Calculated properties

clean C54-TiSi2(001), surface Si atom (bonded to 2 Si and 4 Ti, and to Co of the adsorbate; level with the adsorbate-free surface's top heavy atom; one of 2 alike) beside intact adsorbed CoCp2, adsorption density 0.64 nm⁻² by RPBE ΔSCF on r2SCAN+rVV10 geometries (remark: its lab check passed, but had no case like this; the thin slab distorts; the surface is metastable, as it has a lower form; partly dissociated, with a bond stretched by over 18%) → binding energy of the Si 2p3/2 photoemission line (zero at the Fermi level, calibrated using one measured line) 99.16 eV, E_B(Si 2p3/2) − E_B(substrate Si 2p3/2) 0.09 eV
the reaction SiF2I* → SiFI* + F* on Si-terminated ZrSi2(021) (axes c < a < b) by RPBE//rev-vdW-DF2 → transition-state energy relative to the adsorbed reactant 1.01 eV
an O vacancy holding one H in amorphous In2O3, Fermi level at the conduction band minimum, against ½O2 and ½H2 by HSE06 (relaxed in HSE06) (remark: a learned potential made the glass; not checked against measurements) → σ of the defect formation energy E^f over all sampled sites for q = +1 0.31 eV
gaseous Ge(SiH3)4, name: tetrakis(silyl)germane by r2SCAN-D4//ωB97X-D3(BJ) (remark: not checked against measurements) → adiabatic ionization energy (AIE) 8.53 eV, adiabatic electron affinity 0.42 eV, E(neutral) − E(anion) at the anion's equilibrium geometry 1.67 eV
Cl⁻ formation from gaseous InFCl by electron-induced ion-pair dissociation, leaving InF⁺ by ωB97M-V//ωB97X-D3(BJ) (remark: not checked against measurements) → thermochemical threshold E_th(0 K) 8.16 eV
CCCCC adsorbed on Si-terminated t-WSi2(112) by RPBE//rev-vdW-DF2 (remark: the same calculation in rev-vdW-DF2 missed its lab check; the surface itself rearranges) → ΔE_form (ref. CH4(g) and H2(g)) 10.09 eV
amorphous InGaZnO4 quenched at 270 K/ps, H atom (neighbours Ga at 1.57 Å (which has 3 O), In at 2.35 Å (5 O); nearest O at 2.48 and 2.73 Å) at an O vacancy holding two H (charge +2; as one H on metal and a hydroxyl; the missing O was bonded to 2 In and 1 Ga; nearest metals Ga at 1.8 Å, In at 2.4 Å, Zn at 2.9 Å, In at 3.0 Å and In at 3.7 Å) by r²SCAN (remark: such values missed their lab check, which had only other elements; a learned potential made the glass) → ²H C_Q 0.086 MHz, asymmetry η_Q of the quadrupole coupling tensor 0.02
Al(CH2CHCH2)(CH3)2* → Al(CH2CHCH2)(CH3)* + CH3* on Al/Co-terminated CoAl(110) by harmonic transition-state theory on r2SCAN+rVV10//rev-vdW-DF2 (remark: the same calculation in rev-vdW-DF2 missed its lab check on barriers; a bond is so stretched that an adsorbate may be little more than its pieces; the path may not begin at the reactant's pose; the slab's lower magnetic state isn't used) → decadic logarithm of the forward rate coefficient in s⁻¹ at 200 °C 9.7, decadic logarithm of the forward rate coefficient in s⁻¹ at 300 °C 10.0, decadic logarithm of the forward rate coefficient in s⁻¹ at 400 °C 10.3
gaseous AlH2(NEt2)⁺, doublet, cation of: (diethylamido)dihydridoaluminium by ωB97X-D3(BJ) → ZPE correction 4.164 eV
AlN(10-10), with one F on each top Al and one H on each top N, after replacing 6.5 N per nm² by 3 F each, removal of one surface atom as AlF3(g), 0.93 nm² cell by HSE06//r2SCAN+rVV10 (remark: not checked against measurements; a rebuilt layer, which a real surface needn't reach; an upper bound) → E_removal (easiest site found, any ligands from the surface) 2.91 eV
ligand substitution [Sn(NH3)(H2O)5]²⁺ + NH3 ⇄ [Sn(NH3)2(H2O)2]²⁺ + 3 H2O in aqueous medium by ωB97M-V/C-PCM//B3LYP-D4 with no outer waters (remark: the same calculation in ωB97M-V/SMD missed its lab check) → log10 of the association constant at 25 °C 4.8
gas-phase reaction SeH(OiPr) → SeH(OH) + propene by ωB97M-V//PBE0-D3(BJ) in PySCF (remark: not checked against measurements) → ΔH‡ (298 K), one step 238.0 kJ mol⁻¹